We ran HISS on Al on Ga's site with added F near the interface of amorphous SiO2 on amorphous InGaZnO4 (model 2) (6.4 Å into the amorphous InGaZnO4 from interface 1) (remark: one site in one model; a metastable level in HSE06; the passivant doesn't stay bonded at the defect; the same calculation in HSE06 missed its lab check) and found that its thermodynamic charge-state transition energy (0/-1) measured from the valence band top of amorphous InGaZnO4 is 1.27 eV. We ran DFT (r2SCAN) on oxygen-vacancy–nitrogen complex near the interface of an amorphous Al2O3 film on amorphous InGaZnO4 (1.4 Å into the amorphous Al2O3 from interface 2) (remark: one site in one model; the glass itself may hold the carrier; the same calculation in HSE06 missed its lab check) and found that its thermodynamic charge-state transition energy (0/-1) measured from the valence band top of amorphous InGaZnO4 is 1.34 eV.